According to r2SCAN+rVV10 with HSE06 band edges, tetragonal AlInAs2(112) [zincblende (110)] on a cubic InSb(110) substrate has a valence-band edge of AlInAs2 above that of InSb of -0.398 eV.
At the r2SCAN+rVV10 with HSE06 band edges level, tetragonal Bi2O2Se(103) on a rhombohedral BaTiO3(11-20) substrate shows a valence-band edge of Bi2O2Se above that of BaTiO3 of 1.74 eV and a conduction-band edge of Bi2O2Se above that of BaTiO3 of -0.974 eV.
According to r2SCAN+rVV10 with HSE06 band edges, tetragonal SrWO4(112) on an orthorhombic SrH2(100) substrate has a valence-band edge of SrWO4 above that of SrH2 of -2.64 eV and a conduction-band edge of SrWO4 above that of SrH2 of -0.901 eV.
At the r2SCAN+rVV10 with HSE06 band edges level, orthorhombic Sb2S3(100) on a perovskite YCrO3(001) substrate shows a valence-band edge of Sb2S3 above that of YCrO3 of 0.541 eV and a conduction-band edge of Sb2S3 above that of YCrO3 of -2.11 eV.
At the r2SCAN+rVV10 with HSE06 band edges level, Pm-3m CsCl(100) on Fm-3m MgO(100) shows a valence-band edge of CsCl above that of MgO of -1.80 eV and a conduction-band edge of CsCl above that of MgO of -1.91 eV.
At the r2SCAN+rVV10 with HSE06 band edges level, spinel MgIn2S4(100) on a trigonal AgScSe2(10-14) substrate shows a valence-band edge of MgIn2S4 above that of AgScSe2 of -1.84 eV and a conduction-band edge of MgIn2S4 above that of AgScSe2 of -0.465 eV.
According to r2SCAN+rVV10 with HSE06 band edges, Pmn21 Ag3PS4(010) on I-42d CuGaS2(101) has a valence-band edge of Ag3PS4 above that of CuGaS2 of -0.0208 eV and a conduction-band edge of Ag3PS4 above that of CuGaS2 of 0.0917 eV.
According to r2SCAN+rVV10 with HSE06 band edges, Fd-3m Si(110) on Fd-3m Ge(110), fit 3 has a valence-band edge of Si above that of Ge of -0.960 eV and a conduction-band edge of Si above that of Ge of -0.516 eV. In the lab, the interface of Si with Ge shows a valence band offset of 0.2 eV (Ge's edge is the higher, (111) face, probably less accurate; Ge vacuum-deposited on cleaved Si(111) 2x1, UPS) and a conduction band offset of 0.12 eV (Si's edge is the higher, 298 K, n-n heterojunction, Ge grown on cleaved Si, capacitance-voltage).